Relaxed structures from a DFT study of Ge on Ga's site at the As core of the 90° Shockley partial in GaAs (F-43m)

They can include metastable forms and reference structures, such as a clean host or a free molecule. Learned potentials proposed many of the starting structures, and made any amorphous part.

The defect in the dipole's cell (As288Ga287Ge, charge +1), relaxed in r2SCAN:
576
Lattice="19.6274 -19.6999 0.0151 21.968 19.6999 -0.0305 0 0 16.0337" pbc="T T T"
As 20.433 -16.826 0.012
Ga 22.728 -15.996 0.011
As 15.69 -13.522 0.019
As 22.627 -13.54 0.008
Ga 18.019 -12.701 0.013
As 10.984 -10.253 0.016
As 17.974 -10.245 0.009
Ga 20.297 -9.431 0.006
As 20.327 -6.974 0.006
As 27.201 -6.993 0
Ga 22.645 -6.153 0.002
Ga 29.504 -6.208 0.019
Ga 8.594 -6.114 0.017
Ga 15.707 -6.138 0
As 36.229 -3.799 -0.008
As 8.504 -3.659 0.017
As 22.766 -3.692 0.001
As 29.559 -3.748 0.013
Ga 3.81 -2.865 0.014
Ga 18.194 -2.868 0
Ga 25.084 -2.865 -0.007
As 18.536 -0.424 0
Ga 1.107 0.415 0.022
As 35.444 2.836 0.015
As 21.144 2.871 -0.005
As 14.36 2.998 -0.01
Ga 16.642 3.748 -0.001
Ga 23.472 3.71 -0.007
As 30.591 6.116 0.03
As 16.71 6.183 0.005
As 23.579 6.164 -0.003
Ga 19.002 6.989 -0.002
Ga 25.905 6.982 0.002
Ga 32.92 6.962 0.029
As 12.133 9.406 -0.013
As 19.021 9.436 0.003
As 25.943 9.441 -0.002
Ga 14.428 10.199 0.026
Ga 21.317 10.264 -0.006
Ga 28.266 10.268 0.011
As 21.279 12.72 -0.009
As 28.245 12.729 -0.006
Ga 16.687 13.456 -0.008
Ga 23.581 13.544 -0.012
As 23.472 15.999 -0.022
Ga 18.85 16.794 -0.02
As 3.447 -0.415 0.077
Ga 7.909 0.396 0.058
Ga 30.586 3.64 0.102
As 14.403 12.64 0.069
Ga 31.868 -3.026 0.217
Ga 13.89 0.616 0.268
As 32.424 -0.632 0.729
Ga 11.645 0.606 1.302
As 34.719 -0.609 1.742
Ga 12.18 -6.047 1.943
As 12.243 -3.567 1.851
As 28.786 -0.477 1.95
Ga 24.327 0.427 1.932
As 10.97 2.927 1.894
Ga 8.706 7.006 1.945
As 16.972 -16.817 2.011
Ga 19.286 -15.983 2.013
As 19.174 -13.532 2.014
As 26.047 -13.509 1.988
Ga 14.478 -12.731 2.024
Ga 21.483 -12.714 2.01
As 14.47 -10.255 2.012
As 21.442 -10.26 2.007
As 28.307 -10.262 1.989
Ga 30.616 -9.514 2.001
Ga 9.814 -9.387 2.031
Ga 16.808 -9.427 2.016
Ga 23.745 -9.435 2.007
As 30.606 -7.084 2.008
As 16.844 -6.962 2.019
As 23.77 -6.982 2.005
As 9.83 -6.897 2.014
Ga 19.182 -6.15 2.012
Ga 26.075 -6.178 2.001
As 5.024 -3.668 2.026
As 19.309 -3.691 2.016
As 26.165 -3.72 1.998
Ga 35.105 -3.036 2.008
Ga 21.645 -2.858 2.001
Ga 28.468 -2.938 2.014
Ga 14.688 -2.808 1.978
As 21.974 -0.409 1.983
Ga 17.503 0.41 2.03
Ga 39.273 0.43 1.974
As 4.238 2.87 2
As 17.718 2.868 2.003
As 24.641 2.874 1.984
Ga 34.116 3.597 2.031
Ga 20.019 3.698 2.003
Ga 27.012 3.674 1.996
Ga 6.494 3.751 1.96
Ga 13.213 3.816 1.968
As 27.084 6.142 1.999
As 34.102 6.087 2.006
As 13.27 6.234 2.001
As 20.127 6.153 2.002
Ga 15.573 6.98 2.01
Ga 22.432 6.989 2.002
Ga 29.425 6.954 2.048
As 15.58 9.417 2.026
As 22.469 9.446 2.001
As 29.46 9.437 2.013
Ga 17.868 10.236 2.008
Ga 24.782 10.275 2.001
As 17.83 12.685 2.008
As 24.759 12.734 1.995
Ga 20.114 13.521 1.996
Ga 27.076 13.573 2.001
As 20.003 15.977 1.985
Ga 22.284 16.815 1.981
As 21.956 19.273 1.984
Ga 32.89 -6.308 2.115
Ga 7.346 -2.792 2.063
As 15.213 -0.4 2.059
Ga 4.648 0.422 2.065
As 31.697 2.772 2.143
As 32.855 -3.872 2.241
As 7.031 -0.34 2.202
Ga 31.026 0.391 2.458
As 11.757 -0.362 3.632
Ga 11.194 -2.75 3.912
As 38.074 -0.43 3.915
Ga 27.642 0.404 3.905
Ga 35.696 0.416 3.883
Ga 9.859 3.796 3.924
As 9.847 6.228 3.941
As 20.434 -16.824 4.017
Ga 22.731 -15.995 4.02
As 15.679 -13.537 4.018
As 22.62 -13.545 4.015
Ga 18.006 -12.712 4.016
Ga 24.913 -12.725 4.007
As 10.982 -10.254 4.028
As 17.975 -10.256 4.014
As 24.867 -10.278 4.008
Ga 27.162 -9.483 3.998
Ga 13.306 -9.379 4.007
Ga 20.296 -9.439 4.011
As 20.331 -6.983 4.01
As 27.158 -7.048 4.005
As 13.326 -6.894 3.983
Ga 29.467 -6.339 4.012
Ga 22.644 -6.154 4.007
Ga 15.685 -6.105 4.021
Ga 8.673 -5.999 4.026
As 29.459 -3.922 4.002
As 36.235 -3.767 4.032
As 22.761 -3.699 4.003
As 15.781 -3.641 4.029
As 8.701 -3.493 4.03
Ga 3.783 -2.877 4.019
Ga 25.074 -2.877 3.999
Ga 18.164 -2.847 4.017
As 3.441 -0.422 4.017
As 25.346 -0.423 3.973
Ga 1.126 0.421 3.995
Ga 14.056 0.394 4.046
Ga 20.874 0.421 4.022
As 28.146 2.829 4.025
As 14.287 2.867 3.956
As 21.157 2.872 4.001
As 35.414 2.86 3.991
As 7.573 2.995 3.989
Ga 16.581 3.681 4.001
Ga 23.487 3.705 3.993
Ga 37.753 3.708 3.98
As 16.68 6.136 4.011
As 23.593 6.166 3.999
Ga 12.137 7.012 4.003
Ga 18.978 6.959 4.006
Ga 25.92 6.993 4.001
Ga 32.931 6.959 4.018
As 12.128 9.44 4.01
As 19.009 9.412 4.007
As 25.967 9.461 4
Ga 14.437 10.189 4.038
Ga 21.305 10.25 4.005
Ga 28.296 10.308 4.01
As 21.269 12.706 4
As 28.305 12.789 3.999
Ga 16.686 13.479 4.019
Ga 23.57 13.533 3.996
As 23.454 15.987 3.987
Ga 18.85 16.815 3.981
As 18.526 -0.405 4.074
Ga 30.557 3.619 4.139
As 30.592 6.104 4.074
As 14.421 12.62 4.079
Ga 31.667 -3.048 4.245
Ga 8.07 0.606 4.288
As 31.152 -0.642 4.773
Ga 10.31 0.596 5.326
As 28.849 -0.624 5.762
As 34.773 -0.477 5.928
Ga 39.251 0.421 5.928
As 10.941 2.919 5.905
As 16.955 -16.823 6.016
Ga 19.271 -15.994 6.02
As 19.163 -13.539 6.022
As 26.045 -13.507 6.025
Ga 14.509 -12.691 6.019
Ga 21.474 -12.722 6.02
As 21.434 -10.268 6.018
As 28.309 -10.264 6.002
As 14.488 -10.228 6.006
Ga 30.61 -9.489 6.03
Ga 9.813 -9.383 6.03
Ga 16.822 -9.418 6.015
Ga 23.736 -9.445 6.01
As 30.603 -7.057 6.039
As 16.858 -6.961 6.01
As 23.757 -6.995 6.013
As 9.828 -6.896 6.029
Ga 19.192 -6.15 6.013
Ga 26.061 -6.207 6.011
Ga 12.177 -6.047 6.007
As 26.127 -3.759 6.011
As 4.998 -3.698 6.014
As 19.319 -3.696 6.008
As 12.231 -3.563 6.005
Ga 28.424 -3.03 5.986
Ga 21.654 -2.864 6.009
Ga 35.077 -2.945 6.018
Ga 7.306 -2.812 6.014
As 21.989 -0.417 6.017
Ga 24.305 0.439 5.997
As 4.23 2.875 6.013
As 17.698 2.864 6.011
As 24.619 2.884 6.007
Ga 13.232 3.708 5.969
Ga 20.014 3.687 6.003
Ga 26.969 3.704 6
Ga 34.226 3.699 6.039
Ga 6.498 3.753 6.018
As 20.122 6.146 6.008
As 13.257 6.158 5.99
As 27.073 6.163 6.012
As 34.155 6.159 6.011
Ga 8.71 6.997 5.963
Ga 15.553 6.954 6.017
Ga 22.43 6.977 6.003
Ga 29.411 6.983 6.047
As 15.573 9.398 6.038
As 22.467 9.435 6.006
As 29.454 9.457 6.022
Ga 17.865 10.218 6.012
Ga 24.779 10.26 6.004
As 17.837 12.666 6.011
As 24.749 12.718 5.999
Ga 20.114 13.527 6.002
Ga 27.064 13.55 5.996
As 20.004 15.987 5.99
Ga 22.286 16.825 5.99
As 21.973 19.286 5.964
Ga 32.897 -6.295 6.093
Ga 14.644 -2.779 6.056
As 6.749 -0.403 6.094
Ga 4.469 0.413 6.054
Ga 17.327 0.419 6.071
As 31.904 2.827 6.149
As 32.866 -3.859 6.174
As 14.934 -0.331 6.197
Ga 32.547 0.444 6.459
As 10.199 -0.389 7.636
Ga 10.816 -2.775 7.913
As 25.507 -0.421 7.938
Ga 27.896 0.418 7.896
Ga 35.931 0.393 7.881
Ga 9.873 3.766 7.924
As 20.425 -16.826 8.028
Ga 22.722 -15.997 8.028
As 15.683 -13.525 8.024
As 22.625 -13.54 8.023
Ga 18.008 -12.703 8.027
Ga 24.909 -12.682 8.016
As 10.981 -10.244 8.036
As 17.973 -10.246 8.024
As 24.88 -10.238 8.016
Ga 13.316 -9.407 8.012
Ga 20.295 -9.432 8.022
Ga 27.184 -9.442 8.005
As 20.327 -6.974 8.023
As 27.201 -6.993 8.016
As 13.357 -6.938 7.99
Ga 22.645 -6.153 8.019
Ga 29.504 -6.206 8.036
Ga 8.595 -6.114 8.035
Ga 15.707 -6.136 8.016
As 36.226 -3.794 8.005
As 8.504 -3.659 8.034
As 15.834 -3.682 8.011
As 22.766 -3.692 8.017
As 29.56 -3.746 8.029
Ga 3.809 -2.865 8.031
Ga 18.194 -2.867 8.017
Ga 25.084 -2.865 8.01
As 18.536 -0.423 8.017
As 38.224 -0.436 7.965
Ga 1.104 0.416 8.038
Ga 20.855 0.422 8
As 35.443 2.83 8.027
As 7.629 2.876 7.998
As 21.143 2.871 8.013
As 28.181 2.858 7.98
As 14.361 2.997 8.007
Ga 16.642 3.748 8.016
Ga 23.471 3.71 8.01
Ga 37.755 3.72 8.003
As 30.597 6.112 8.043
As 9.841 6.2 7.961
As 16.71 6.183 8.022
As 23.579 6.164 8.014
Ga 12.139 6.974 7.992
Ga 19.002 6.989 8.014
Ga 25.905 6.981 8.016
Ga 32.93 6.972 8.007
As 12.133 9.406 8.004
As 19.022 9.436 8.019
As 25.944 9.44 8.015
Ga 14.428 10.2 8.043
Ga 21.317 10.264 8.01
Ga 28.267 10.268 8.025
As 21.279 12.72 8.007
As 28.245 12.73 8.01
Ga 16.685 13.461 8.008
Ga 23.581 13.544 8.004
As 23.471 16 7.995
Ga 18.848 16.797 7.997
As 3.445 -0.415 8.094
Ga 7.908 0.396 8.074
Ga 30.573 3.629 8.088
As 14.402 12.641 8.085
Ga 31.869 -3.02 8.232
Ga 13.89 0.616 8.285
As 32.428 -0.627 8.741
Ga 11.645 0.606 9.318
As 34.723 -0.614 9.755
As 12.243 -3.568 9.869
Ga 24.327 0.427 9.948
As 10.97 2.927 9.911
As 16.972 -16.816 10.029
Ga 19.287 -15.982 10.035
As 19.174 -13.532 10.026
As 26.047 -13.509 10.004
Ga 14.477 -12.732 10.024
Ga 21.483 -12.714 10.025
As 14.47 -10.255 10.024
As 21.443 -10.26 10.023
As 28.307 -10.262 10.005
Ga 30.615 -9.514 10.018
Ga 9.815 -9.387 10.045
Ga 16.808 -9.427 10.029
Ga 23.745 -9.434 10.023
As 30.605 -7.084 10.025
As 16.844 -6.962 10.035
As 23.771 -6.982 10.022
As 9.83 -6.897 10.035
Ga 19.182 -6.15 10.028
Ga 26.075 -6.177 10.018
Ga 12.18 -6.048 9.96
As 5.024 -3.668 10.043
As 19.309 -3.691 10.033
As 26.166 -3.719 10.015
Ga 35.104 -3.04 10.026
Ga 21.645 -2.858 10.018
Ga 28.468 -2.937 10.029
Ga 14.688 -2.809 9.995
As 28.787 -0.476 9.964
As 21.974 -0.409 10.001
Ga 17.503 0.41 10.048
Ga 39.273 0.43 9.985
As 4.238 2.87 10.014
As 17.718 2.867 10.021
As 24.638 2.874 10.004
Ga 34.118 3.594 10.008
Ga 20.019 3.698 10.02
Ga 27.007 3.675 10.011
Ga 6.494 3.751 9.976
Ga 13.213 3.815 9.985
As 27.083 6.143 10.016
As 34.102 6.085 10.001
As 13.27 6.234 10.018
As 20.126 6.153 10.019
Ga 8.706 7.006 9.961
Ga 15.573 6.98 10.026
Ga 22.431 6.989 10.018
Ga 29.423 6.957 10.045
As 15.58 9.416 10.042
As 22.469 9.446 10.017
As 29.459 9.44 10.03
Ga 17.868 10.236 10.024
Ga 24.782 10.275 10.017
As 17.83 12.685 10.022
As 24.759 12.734 10.012
Ga 20.114 13.522 10.013
Ga 27.076 13.573 10.017
As 20.003 15.977 10
Ga 22.284 16.815 9.997
As 21.956 19.273 10.003
Ga 32.889 -6.308 10.132
Ga 7.346 -2.792 10.081
As 15.213 -0.4 10.077
Ga 4.648 0.422 10.081
As 31.697 2.771 10.14
As 7.031 -0.339 10.219
As 32.853 -3.873 10.257
Ga 31.029 0.391 10.468
As 11.757 -0.362 11.649
Ga 11.194 -2.75 11.93
As 38.075 -0.426 11.93
Ga 27.645 0.403 11.92
Ga 35.687 0.393 11.898
Ga 9.859 3.796 11.94
As 20.442 -16.824 12.033
Ga 22.737 -15.994 12.037
As 15.687 -13.532 12.023
As 22.622 -13.545 12.03
Ga 18.018 -12.709 12.029
Ga 24.915 -12.724 12.024
As 10.985 -10.263 12.048
As 17.976 -10.255 12.029
As 24.868 -10.277 12.024
Ga 27.163 -9.482 12.014
Ga 13.309 -9.383 12.019
Ga 20.298 -9.438 12.028
As 20.331 -6.982 12.027
As 27.159 -7.047 12.022
As 13.326 -6.898 12
Ga 29.468 -6.338 12.028
Ga 22.644 -6.154 12.024
Ga 15.684 -6.108 12.037
Ga 8.672 -5.999 12.044
As 29.46 -3.92 12.018
As 36.237 -3.774 12.046
As 22.762 -3.698 12.019
As 15.781 -3.643 12.046
As 8.701 -3.493 12.048
Ga 3.784 -2.877 12.035
Ga 25.075 -2.877 12.015
Ga 18.164 -2.849 12.034
As 3.443 -0.422 12.034
As 25.347 -0.421 11.99
Ga 1.129 0.421 12.01
Ga 20.874 0.421 12.039
As 28.15 2.831 12.044
As 14.286 2.867 11.973
As 21.156 2.872 12.02
As 35.416 2.868 12.003
As 7.574 2.995 12.005
Ga 16.58 3.681 12.018
Ga 23.486 3.705 12.012
Ga 37.786 3.721 12.008
As 16.68 6.136 12.028
As 9.847 6.228 11.958
As 23.593 6.166 12.016
Ga 32.923 6.946 11.996
Ga 12.137 7.011 12.019
Ga 18.978 6.959 12.022
Ga 25.919 6.994 12.016
As 12.128 9.439 12.026
As 19.009 9.412 12.023
As 25.966 9.462 12.017
Ga 21.305 10.25 12.021
Ga 28.294 10.308 12.025
As 21.27 12.706 12.017
As 28.305 12.79 12.016
Ga 16.687 13.473 12.035
Ga 23.57 13.532 12.013
As 23.455 15.987 12.003
Ga 18.85 16.814 11.997
As 18.526 -0.406 12.092
Ga 14.056 0.394 12.063
Ga 30.556 3.64 12.111
As 30.585 6.114 12.086
Ga 14.437 10.188 12.054
As 14.421 12.619 12.095
Ga 31.668 -3.049 12.262
Ga 8.071 0.606 12.305
As 31.146 -0.637 12.79
Ga 10.31 0.596 13.343
As 28.847 -0.624 13.781
As 34.775 -0.497 13.941
Ga 39.256 0.414 13.943
As 10.941 2.919 13.922
As 16.973 -16.827 14.034
Ga 19.289 -15.991 14.037
As 19.168 -13.538 14.039
As 26.046 -13.507 14.042
Ga 14.547 -12.701 14.036
Ga 21.479 -12.721 14.037
As 21.435 -10.266 14.035
As 28.309 -10.264 14.018
As 14.482 -10.237 14.023
Ga 30.61 -9.49 14.047
Ga 9.812 -9.388 14.047
Ga 16.822 -9.425 14.032
Ga 23.738 -9.445 14.027
As 16.855 -6.966 14.027
As 23.757 -6.995 14.03
As 9.829 -6.9 14.045
Ga 19.191 -6.153 14.03
Ga 26.061 -6.207 14.028
Ga 12.177 -6.05 14.024
As 26.126 -3.759 14.028
As 4.999 -3.698 14.031
As 19.318 -3.698 14.025
As 12.231 -3.565 14.022
Ga 28.424 -3.032 14.003
Ga 35.081 -2.969 14.036
Ga 21.654 -2.865 14.026
Ga 7.306 -2.811 14.03
As 21.989 -0.417 14.034
Ga 24.305 0.438 14.014
As 4.234 2.876 14.03
As 17.697 2.864 14.028
As 24.622 2.884 14.025
Ga 13.232 3.708 13.986
Ga 20.013 3.687 14.021
Ga 26.974 3.705 14.018
Ga 6.501 3.753 14.035
As 20.121 6.146 14.025
As 13.256 6.158 14.007
As 27.071 6.164 14.029
As 34.158 6.161 14.03
Ga 8.711 6.997 13.979
Ga 15.553 6.954 14.034
Ga 22.43 6.977 14.021
As 22.466 9.435 14.023
As 29.452 9.458 14.039
Ga 17.866 10.216 14.028
Ga 24.778 10.26 14.021
As 17.838 12.664 14.028
As 24.749 12.718 14.016
Ga 20.115 13.526 14.019
Ga 27.064 13.549 14.014
As 20.006 15.987 14.006
Ga 22.289 16.823 14.006
As 21.977 19.285 13.981
As 30.602 -7.059 14.056
Ga 32.897 -6.3 14.109
Ga 14.643 -2.781 14.073
As 6.75 -0.403 14.111
Ga 4.471 0.413 14.071
Ga 17.327 0.418 14.088
Ge 34.235 3.689 14.056
Ga 29.406 6.986 14.065
As 15.573 9.397 14.055
As 32.864 -3.863 14.191
As 14.933 -0.332 14.214
As 31.92 2.811 14.158
Ga 32.558 0.409 14.481
As 10.199 -0.389 15.653
Ga 10.816 -2.775 15.929
Ga 27.897 0.415 15.915
Ga 35.93 0.365 15.888
Ga 9.874 3.766 15.942
Ga 24.91 -12.681 16.033
As 24.88 -10.238 16.033
Ga 13.319 -9.411 16.034
Ga 27.185 -9.442 16.022
As 13.357 -6.942 16.006
As 15.834 -3.684 16.028
As 25.507 -0.421 15.955
As 38.229 -0.434 15.981
Ga 20.855 0.422 16.017
As 7.63 2.876 16.016
As 28.194 2.857 15.992
Ga 37.784 3.73 16.01
As 9.841 6.2 15.978
Ga 12.139 6.974 16.009
